Calculated properties

1. monoclinic TlSbP2S6 (P21): r²SCAN density ρ 3.78 g/cm3, energy above the convex hull of competing phases -15 meV atom⁻¹, cohesion energy 3.30 eV per atom
2. tetragonal Cu2ZnO3 (I-4m2): r²SCAN+U density ρ 5.97 g/cm3, energy above the convex hull of competing phases 37 meV atom⁻¹
3. cubic Sc7S8 (Fm-3m): r²SCAN density ρ 3.38 g/cm3, energy above the convex hull of competing phases 0 meV atom⁻¹, cohesion energy 5.64 eV per atom, Fermi-level density of states 0.39 per eV per atom
4. K3BaYZrSb4 (P1): r²SCAN density ρ 3.68 g/cm3, energy above the convex hull of competing phases 92 meV atom⁻¹, cohesion energy 3.31 eV per atom
5. rhombohedral Ti3Nb2CN4 (R-3m): r²SCAN density ρ 6.52 g/cm3, energy above the convex hull of competing phases 50 meV atom⁻¹, cohesion energy 6.88 eV per atom, Fermi-level density of states 0.41 per eV per atom
6. β-InGaO3: r²SCAN density ρ 6.26 g/cm3, cohesion energy 4.72 eV per atom
7. cubic ZnV4S8 (F-43m): r²SCAN density ρ 3.75 g/cm3, energy above the convex hull of competing phases -22 meV atom⁻¹, cohesion energy 4.51 eV per atom
8. tetragonal AcI2 (I4/mmm): rev-vdW-DF2 density ρ 7.00 g/cm3, energy above the convex hull of competing phases 12 meV atom⁻¹, Fermi-level density of states 0.32 per eV per atom
9. Mn4Al3Si4 (I4/mmm): r²SCAN density ρ 5.31 g/cm3, energy above the convex hull of competing phases 37 meV atom⁻¹, cohesion energy 4.14 eV per atom, Fermi-level density of states 0.41 per eV per atom
10. orthorhombic molybdic oxide: r²SCAN+U density ρ 4.61 g/cm3, energy above the convex hull of competing phases 29 meV atom⁻¹ [experiment: density = 4.71 g/cm³ (molybdite, 299 K, X-ray density)]
11. tetragonal Ti4RhN2 (I4/mmm): GGA-PBEsol density ρ 6.42 g/cm3, energy above the convex hull of competing phases 32 meV atom⁻¹, Fermi-level density of states 0.67 per eV per atom
12. orthorhombic NaPdCd10In2 (Ibam), spin-restricted: r²SCAN density ρ 7.64 g/cm3, cohesion energy 1.60 eV per atom, Fermi-level density of states 0.192 per eV per atom
13. cubic ScTaOs2 (Fm-3m): r²SCAN density ρ 15.68 g/cm3, energy above the convex hull of competing phases -92 meV atom⁻¹, cohesion energy 7.66 eV per atom, Fermi-level density of states 0.09 per eV per atom
14. monoclinic LiGeNbO5 (P21/c): r²SCAN+rVV10 density ρ 4.18 g/cm3, energy above the convex hull of competing phases 39 meV atom⁻¹, cohesion energy 5.78 eV per atom
15. orthorhombic Al2SiB2 (Pnma): r²SCAN density ρ 2.77 g/cm3, energy above the convex hull of competing phases 4 meV atom⁻¹, cohesion energy 4.88 eV per atom
16. monoclinic Cu3NiO4 (C2/m): r²SCAN+U density ρ 6.16 g/cm3, energy above the convex hull of competing phases 77 meV atom⁻¹